Calculated properties

r2SCAN predicts that Tm6NiTe2 (P-62m) has a crystal density of 9.76 g/cm³, an energy above the convex hull of competing phases of 31 meV atom⁻¹ and a DOS(E_F) of 0.85 per eV per atom.
r2SCAN gives ZrMgO3 (R-3) a crystal density of 4.68 g/cm³, an energy above the convex hull of competing phases of 70 meV atom⁻¹ and an atomization energy per atom of 6.55 eV/atom.
r2SCAN predicts that InSc35Sb18P18 (P3m1) has a crystal density of 4.64 g/cm³, an energy above the convex hull of competing phases of 47 meV atom⁻¹, an atomization energy per atom of 4.81 eV/atom and a DOS(E_F) of 0.27 per eV per atom.
r²SCAN+rVV10 gives Cu4SiP8 (I4_1/a) a crystal density of 4.20 g/cm³, an energy above the convex hull of competing phases of 8 meV atom⁻¹ and an atomization energy per atom of 4.01 eV/atom.
r2SCAN gives Ti3HfN4 (R-3m) a crystal density of 7.82 g/cm³, an energy above the convex hull of competing phases of 34 meV atom⁻¹, an atomization energy per atom of 6.86 eV/atom and a DOS(E_F) of 0.39 per eV per atom.
r2SCAN gives Hf2NiAs (P21/m) a crystal density of 11.95 g/cm³, an energy above the convex hull of competing phases of -34 meV atom⁻¹, an atomization energy per atom of 5.92 eV/atom and a DOS(E_F) of 0.54 per eV per atom.
r2SCAN gives Al5V (P6_322) a crystal density of 3.41 g/cm³, an energy above the convex hull of competing phases of 50 meV atom⁻¹, an atomization energy per atom of 3.95 eV/atom and a DOS(E_F) of 0.47 per eV per atom.
r2SCAN predicts that Hg2SnSiP4 (I-4) has a crystal density of 6.00 g/cm³, an energy above the convex hull of competing phases of 16 meV atom⁻¹ and an atomization energy per atom of 2.86 eV/atom.
r2SCAN predicts that Al3Ni2Y (P6/mmm) has a crystal density of 5.07 g/cm³, an energy above the convex hull of competing phases of -7 meV atom⁻¹, an atomization energy per atom of 4.72 eV/atom and a DOS(E_F) of 0.36 per eV per atom.
r²SCAN+rVV10 gives ZnSbO2Cl (P2_1/c) a crystal density of 4.54 g/cm³, an energy above the convex hull of competing phases of 37 meV atom⁻¹ and an atomization energy per atom of 3.77 eV/atom.
r2SCAN gives SrP3 (C2/m) a crystal density of 3.34 g/cm³, an energy above the convex hull of competing phases of -34 meV atom⁻¹ and an atomization energy per atom of 3.77 eV/atom.
r²SCAN+rVV10 predicts that WGa15Ge4Sb8Te4 (Cm) has a crystal density of 5.69 g/cm³, an energy above the convex hull of competing phases of 129 meV atom⁻¹ and an atomization energy per atom of 3.29 eV/atom.
r2SCAN gives BiRh2Li (Fm-3m) a crystal density of 11.25 g/cm³, an atomization energy per atom of 3.98 eV/atom and a DOS(E_F) of 0.52 per eV per atom.
r2SCAN gives rhombohedral NbKO3 (R3m) a crystal density of 4.60 g/cm³, an energy above the convex hull of competing phases of -65 meV atom⁻¹ and an atomization energy per atom of 5.92 eV/atom. As measured, NbKO3 (rhombic, Amm2) has a density of 4.64 g/cm³.
r²SCAN+rVV10 gives LaGeSbO6 (P312) a crystal density of 6.02 g/cm³, an energy above the convex hull of competing phases of -32 meV atom⁻¹ and an atomization energy per atom of 5.55 eV/atom.
r²SCAN+rVV10 gives Pr4OsAg (F-43m) a crystal density of 8.45 g/cm³, an energy above the convex hull of competing phases of 0 meV atom⁻¹ and a DOS(E_F) of 0.96 per eV per atom.
r2SCAN predicts that GaCuTeSe (Cc) has a crystal density of 5.77 g/cm³, an energy above the convex hull of competing phases of 14 meV atom⁻¹ and an atomization energy per atom of 3.33 eV/atom.
r²SCAN+rVV10 predicts that ZnCs2Se2 (Ibam) has a crystal density of 4.65 g/cm³, an energy above the convex hull of competing phases of -65 meV atom⁻¹ and an atomization energy per atom of 2.99 eV/atom.
r²SCAN+rVV10 gives Cd2Mg2Te3Se (Cm) a crystal density of 4.74 g/cm³, an energy above the convex hull of competing phases of 35 meV atom⁻¹ and an atomization energy per atom of 2.90 eV/atom.
r2SCAN predicts that Cu (Fm-3m) has a crystal density of 9.23 g/cm³, an energy above the convex hull of competing phases of 0 meV atom⁻¹, an atomization energy per atom of 3.89 eV/atom and a DOS(E_F) of 0.28 per eV per atom. When it is measured, the density is 8.92 g/cm³ (annealed) and the cohesive energy is 336 kJ/mol (fcc).
HSE06 gives MnZnMg6O8 (P4/mmm) a crystal density of 4.27 g/cm³ and an energy above the convex hull of competing phases of 32 meV atom⁻¹.
r2SCAN gives GaIn15Pb8O40 (Cm) a crystal density of 7.16 g/cm³, an energy above the convex hull of competing phases of 50 meV atom⁻¹ and an atomization energy per atom of 4.18 eV/atom.
r2SCAN gives GeF3 (Fm-3m) a crystal density of 3.30 g/cm³, an energy above the convex hull of competing phases of 34 meV atom⁻¹ and an atomization energy per atom of 4.03 eV/atom.
r²SCAN+rVV10 predicts that VSe2 (R3m) has a crystal density of 5.63 g/cm³, an energy above the convex hull of competing phases of 5 meV atom⁻¹ and an atomization energy per atom of 4.30 eV/atom.
r²SCAN+rVV10 predicts that AlIn7As8 (F-43m) has a crystal density of 5.42 g/cm³, an energy above the convex hull of competing phases of 8 meV atom⁻¹ and an atomization energy per atom of 3.31 eV/atom.
r2SCAN predicts that Ta63MoN64 (I4/mmm) has a crystal density of 14.96 g/cm³, an energy above the convex hull of competing phases of 367 meV atom⁻¹, an atomization energy per atom of 7.33 eV/atom and a DOS(E_F) of 0.27 per eV per atom.
r²SCAN+rVV10 gives CuHg2GaS4 (I-4) a crystal density of 6.35 g/cm³, an energy above the convex hull of competing phases of 20 meV atom⁻¹ and an atomization energy per atom of 3.08 eV/atom.
r²SCAN+rVV10 predicts that CuBiSb14Te24 (Cm) has a crystal density of 6.46 g/cm³, an energy above the convex hull of competing phases of 13 meV atom⁻¹, an atomization energy per atom of 2.77 eV/atom and a DOS(E_F) of 0.34 per eV per atom.
r²SCAN+rVV10 predicts that CuAg2SbS4 (I-42m) has a crystal density of 4.99 g/cm³, an energy above the convex hull of competing phases of 48 meV atom⁻¹ and an atomization energy per atom of 3.38 eV/atom.
r²SCAN+rVV10 predicts that Pd5La3Si (Imma) has a crystal density of 8.70 g/cm³, an energy above the convex hull of competing phases of -3 meV atom⁻¹, an atomization energy per atom of 5.32 eV/atom and a DOS(E_F) of 0.47 per eV per atom.
r²SCAN+rVV10 gives CdNd2Sb4 (P-4m2) a crystal density of 7.26 g/cm³, an energy above the convex hull of competing phases of 2 meV atom⁻¹ and a DOS(E_F) of 0.32 per eV per atom.
r2SCAN gives NaCl-type AgF a crystal density of 7.07 g/cm³, an energy above the convex hull of competing phases of 20 meV atom⁻¹ and an atomization energy per atom of 3.00 eV/atom. Experimentally, it has a density of 7.076 g/cm³ (rock salt (B1)) and a cohesive energy of 571 kJ/mol (heats of formation).